{"formula": "PbGeC2", "sg": "P-4m2", "case": "ε = +2% along [110], all other strain components zero", "xc": "PBE+D3", "lowest ω_opt(Γ) (< 0 if imaginary) [cm⁻¹]": 139.1}